Crystal; Space group; Theory; Enthalpy of formation [eV per atom]
lithium gallium ditelluride (LiGaTe2); R-3m, #166; PET-OMAD-S (machine-learned potential); -0.5